Crystal; Case; Method; Remark; Log10 of an upper bound on the high-pressure rate constant in s⁻¹ (200 °C); Log10 of an upper bound on the high-pressure rate constant in s⁻¹ (300 °C); Log10 of an upper bound on the high-pressure rate constant in s⁻¹ (400 °C)
gas-phase reaction [ZrF4]2 → 2 ZrF4; -; a collision-limit estimate on CCSD(T)//PBE0-D3(BJ); not checked against measurements; 5.8; 7.9; 9.3
gas-phase reaction AlBr3(AsH3) → AlBr3 + AsH3; -; a collision-limit estimate on ωB97M(2)//PBE0-D3(BJ); not checked against measurements; 10.7; 11.9; 12.7
gas-phase reaction SiH3F → SiH2F + H; -; a collision-limit estimate on CCSD(T)//PBE0-D3(BJ); not checked against measurements; -26.4; -18.7; -13.4
gas-phase reaction TaF4(NiPr2) → TaF4 + NiPr2; -; a collision-limit estimate on CCSD(T)//PBE0-D3(BJ); not checked against measurements; -20.7; -13.6; -8.6
gas-phase reaction Pd(allyl)2 → Pd(allyl) + allyl; -; a collision-limit estimate on ωB97M-V//PBE0-D3(BJ); "not checked against measurements; unsure, as CCSD(T) disagrees"; -10.7; -5.3; -1.5
gas-phase reaction SnH3(hmds) → SnH3 + hmds; hmds: bis(trimethylsilyl)amido; a collision-limit estimate on CCSD(T)//PBE0-D3(BJ); not checked against measurements; -18.4; -11.8; -7.2
gas-phase reaction Co(acac)(C2H4)2 → Co(C2H4)2 + acac; acac: acetylacetonato; a collision-limit estimate on ωB97M-V//PBE0-D3(BJ); "not checked against measurements; a ground state's spin is unsure; spin-contaminated"; -18.0; -11.5; -6.9
the gas-phase reaction Te(vinyl)2 → Te(vinyl) + vinyl; -; a collision-limit estimate on PBE0-D3(BJ); not checked against measurements; -9.3; -4.4; -1.0
gas-phase reaction MoCl5(SH) → MoCl5 + SH; -; a collision-limit estimate on CCSD(T)//PBE0-D3(BJ); not checked against measurements; 9.2; 10.7; 11.8
gas-phase reaction AlBr → Al + Br; -; a collision-limit estimate on CCSD(T)//PBE0-D3(BJ); not checked against measurements; -32.6; -24.2; -18.4
gas-phase reaction Ca(dmap)2 → Ca(dmap) + dmap; dmap: 1-dimethylamino-2-propoxo; a collision-limit estimate on PBE0-D3(BJ); not checked against measurements; -27.3; -18.9; -13.0
gas-phase reaction La(iBu)Cl2 → LaCl2 + iBu; -; a collision-limit estimate on ωB97M(2)//PBE0-D3(BJ); not checked against measurements; -11.5; -6.0; -2.2
gas-phase reaction GaH2Cl → GaHCl + H; -; a collision-limit estimate on CCSD(T)//PBE0-D3(BJ); not checked against measurements; -19.9; -13.4; -8.9
gas-phase reaction BMe2(nPr) → BMe2 + nPr; -; a collision-limit estimate on ωB97M-V//PBE0-D3(BJ); not checked against measurements; -27.0; -18.8; -13.0
gas-phase reaction Pt(CO)3(py) → Pt(CO)2(py) + CO; py: pyridine; a collision-limit estimate on r2SCAN-D4//PBE0-D3(BJ); not checked against measurements; 8.6; 10.2; 11.3
gas-phase reaction Zr(iBu)(OMe)3 → Zr(OMe)3 + iBu; -; a collision-limit estimate on r2SCAN-D4//PBE0-D3(BJ); not checked against measurements; -8.2; -3.2; 0.3
gas-phase reaction Zn(tfac)2 → Zn(tfac) + tfac; tfac: trifluoroacetylacetonato; a collision-limit estimate on PBE0-D3(BJ); not checked against measurements; -24.5; -16.5; -10.9
gas-phase reaction TiF3Cl → TiF2Cl + F; -; a collision-limit estimate on CCSD(T)//PBE0-D3(BJ); not checked against measurements; -41.9; -31.5; -24.3
gas-phase reaction Ga(nacnac) → Ga + nacnac; nacnac: N,N'-dimethyl-2,4-pentanediiminato; a collision-limit estimate on r2SCAN-D4//PBE0-D3(BJ); not checked against measurements; -24.6; -17.1; -11.9
gas-phase reaction GeCl2 → GeCl + Cl; -; a collision-limit estimate on ωB97M(2)//PBE0-D3(BJ); not checked against measurements; -27.8; -20.2; -14.8
gas-phase reaction GeCl3(SMe) → GeCl3 + SMe; -; a collision-limit estimate on ωB97M-V//PBE0-D3(BJ); not checked against measurements; -13.5; -7.9; -4.0
gas-phase reaction InF3 → InF2 + F; -; a collision-limit estimate on ωB97M-V//PBE0-D3(BJ); not checked against measurements; -29.6; -21.4; -15.7
gas-phase reaction Hf(NMe2)2(OH)2 → Hf(NMe2)(OH)2 + NMe2; -; a collision-limit estimate on CCSD(T)//PBE0-D3(BJ); not checked against measurements; -23.2; -16.0; -10.8
gas-phase reaction [SrF2]2 → 2 SrF2; -; a collision-limit estimate on PBE0-D3(BJ); not checked against measurements; -10.2; -5.3; -1.8